First-principles data

Formula  Space group  Functional  Result
C9H11Cd2NO13  P-1  r2SCAN+rVV10  electrons per atom (filled shells, C 2p) 2.2; band centre from the valence band top (filled shells, C 2p) -5.26 eV; electrons per atom (filled shells, O 2p) 4.9; band centre from the valence band top (filled shells, O 2p) -3.37 eV
Y3AgIn2  P4/mmm  r²SCAN  electrons per atom (filled shells, In 5p) 2.3; band centre from the Fermi level (filled shells, In 5p) -2.08 eV
Ba7SrAu3  Cm  r2SCAN+rVV10  electrons per atom (filled shells, Ba 5p) 6.0; band centre from the Fermi level (filled shells, Ba 5p) -14.64 eV; electrons per atom (filled shells, Au 5d) 9.8; band centre from the Fermi level (filled shells, Au 5d) -5.00 eV
Ca4PbS5  C2/m  r²SCAN  electrons per atom (filled shells, Pb 6s) 2.0; band centre from the valence band top (filled shells, Pb 6s) -6.35 eV; electrons per atom (filled shells, Pb 6p) 1.6; electrons per atom (filled shells, S 3p) 5.3; band centre from the valence band top (filled shells, S 3p) -1.80 eV
UI4Br  P-1  r2SCAN+rVV10  electrons per atom (filled shells, U 6d) 2.6; electrons per atom (filled shells, U 5f) 2.8; band centre from the valence band top (filled shells, U 5f) -0.70 eV; electrons per atom (filled shells, I 5p) 5.0; band centre from the valence band top (filled shells, I 5p) -1.39 eV; electrons per atom (filled shells, Br 4p) 5.1
Fr2AgBr4  I4/mmm  r2SCAN+rVV10  electrons per atom (filled shells, Ag 4d) 9.6; band centre from the Fermi level (filled shells, Ag 4d) -3.56 eV; electrons per atom (filled shells, Br 4p) 5.6; band centre from the Fermi level (filled shells, Br 4p) -1.74 eV
Ag2CdSiTeS3  Cm  r²SCAN  electrons per atom (filled shells, Ag 4d) 9.9; band centre from the valence band top (filled shells, Ag 4d) -3.59 eV; electrons per atom (filled shells, Cd 4d) 10; band centre from the valence band top (filled shells, Cd 4d) -8.83 eV; electrons per atom (filled shells, Si 3p) 2.2; electrons per atom (filled shells, Te 5s) 1.8
C8H5NO4  Pna2_1  r2SCAN+rVV10  electrons per atom (filled shells, C 2p) 2.7; band centre from the valence band top (filled shells, C 2p) -4.36 eV; electrons per atom (filled shells, H 1s) 0.7; band centre from the valence band top (filled shells, H 1s) -5.04 eV; electrons per atom (filled shells, O 2p) 4.4; band centre from the valence band top (filled shells, O 2p) -2.96 eV
BaCa2Ag6  P6/mmm  r²SCAN  electrons per atom (filled shells, Ba 5p) 6.0; band centre from the Fermi level (filled shells, Ba 5p) -13.94 eV; electrons per atom (filled shells, Ag 4d) 9.9; band centre from the Fermi level (filled shells, Ag 4d) -4.91 eV
La5Au2O2  Fmmm  r2SCAN+rVV10  electrons per atom (filled shells, La 5d) 2.0; band centre from the Fermi level (filled shells, La 5d) -2.22 eV; electrons per atom (filled shells, La 4f) 0.2; band centre from the Fermi level (filled shells, La 4f) -2.98 eV; electrons per atom (filled shells, Au 5d) 9.5; band centre from the Fermi level (filled shells, Au 5d) -4.96 eV
AgAlO2  P6_3/mmc  r²SCAN  electrons per atom (filled shells, Ag 4d) 9.7; band centre from the valence band top (filled shells, Ag 4d) -3.35 eV; electrons per atom (filled shells, Al 3p) 0.7; band centre from the valence band top (filled shells, Al 3p) -4.69 eV; electrons per atom (filled shells, O 2p) 5.1; band centre from the valence band top (filled shells, O 2p) -3.71 eV
ZrCu3Ge2  C2/m  r²SCAN  electrons per atom (filled shells, Zr 4d) 3.2; band centre from the Fermi level (filled shells, Zr 4d) -2.49 eV; electrons per atom (filled shells, Cu 3d) 9.7; band centre from the Fermi level (filled shells, Cu 3d) -3.59 eV; electrons per atom (filled shells, Ge 4s) 1.4; band centre from the Fermi level (filled shells, Ge 4s) -9.67 eV
CoNiZn2  Cmmm  r²SCAN  electrons per atom (filled shells, Co 3d) 8.0; band centre from the Fermi level (filled shells, Co 3d) -2.13 eV; electrons per atom (filled shells, Ni 3d) 9.0; band centre from the Fermi level (filled shells, Ni 3d) -1.61 eV; electrons per atom (filled shells, Zn 3d) 10; band centre from the Fermi level (filled shells, Zn 3d) -7.45 eV
CH4FMgNa3O7P2  P2_1/m  r2SCAN+rVV10  electrons per atom (filled shells, H 1s) 0.5; band centre from the valence band top (filled shells, H 1s) -5.24 eV; electrons per atom (filled shells, C 2p) 3.6; band centre from the valence band top (filled shells, C 2p) -3.79 eV; electrons per atom (filled shells, P 3p) 1.2; band centre from the valence band top (filled shells, P 3p) -4.49 eV
Na2PbUO6  R3  r²SCAN  electrons per atom (filled shells, Pb 6s) 1.0; band centre from the valence band top (filled shells, Pb 6s) -6.87 eV; electrons per atom (filled shells, Pb 6p) 0.9; band centre from the valence band top (filled shells, Pb 6p) -3.53 eV; electrons per atom (filled shells, U 6d) 1.7; band centre from the valence band top (filled shells, U 6d) -3.05 eV
RhPt3In  Cmcm  r²SCAN  electrons per atom (filled shells, In 5p) 2.1; band centre from the Fermi level (filled shells, In 5p) -4.47 eV